Computed values

| crystal | case | method | remark | result |
|---|---|---|---|---|
| bare W(110) | reaction [C8H17S]* + Hf(NMe2)4 → NMe2* + [C8H17S]Hf(NMe2)3 (Hf(NMe2)4 = tetrakis(dimethylamido)hafnium) at a full inhibitor layer of 1-octanethiol (bound by OctSH → C8H17S* + ½ H2; 6.1 per nm²), less one molecule per cell,, 1.48 nm² cell | optB88-vdW//r2SCAN+rVV10 | not checked against measurements; an inhibitor lifts off the surface, over an unknown barrier; from a constrained structure, not a true saddle | apparent barrier (transition state vs. separated reactants) 5.80 eV; activation barrier from the adsorbed state 6.60 eV |
| bare Cu(111) | reaction [C6H6N]* + Ir(MeCp)(chd) → MeCp* + [C6H6N]Ir(chd) (Ir(MeCp)(chd) = (1,3-cyclohexadiene)(methylcyclopentadienyl)iridium) at a full inhibitor layer of aniline (bound by aniline → C6H6N* + ½ H2; 5.4 per nm²), less one molecule per cell,, 1.48 nm² cell, gas at 10 Pa | transition-state theory on r2SCAN+rVV10 | not checked against measurements; an inhibitor lifts off the surface, over an unknown barrier; from a constrained structure, not a true saddle; includes a rearrangement of the surface; the products lie above the transition state; the top may be a constrained point on the way into the layer; with estimated vibrations | log10(r_net / s⁻¹) per site at 150 °C, competing reactions neglected -25.1; log10(r_net / s⁻¹) per site at 250 °C, competing reactions neglected -19.9; log10(r_net / s⁻¹) per site at 350 °C, competing reactions neglected -16.5 |
| β-Si3N4(0001) with 6.0 OH and 6.0 NH per nm², carrying the product of O-H* + Ru(EtCp)(NC4H4) → O-Ru(EtCp)* + pyrrole | H2 adsorbed, 1.50 nm² cell, gas at 10 Pa | transition-state theory on rev-vdW-DF2//r2SCAN+rVV10 | not checked against measurements; the slab has a lower form | log₁₀ of the equilibrium fractional surface coverage of the undissociated molecule at 250 °C, reactions excluded -5.9 |
| bare cobalt(0001) | reaction MoO2Cl2 → MoO2Cl* + Cl* at a full inhibitor layer of butylphosphonic acid (bound by BuPO3H2 → PC4H10O3* + ½ H2; 5.4 per nm²), 1.47 nm² cell, gas at 10 Pa | transition-state theory on rev-vdW-DF2//r2SCAN+rVV10 | not checked against measurements; from a constrained structure, not a true saddle; the inhibitors move aside, over an unknown barrier; the top may be a constrained point on the way into the layer; with estimated vibrations | log k (base 10, k in s⁻¹) for the surface reaction from the adsorbed state at 400 °C -15.6 |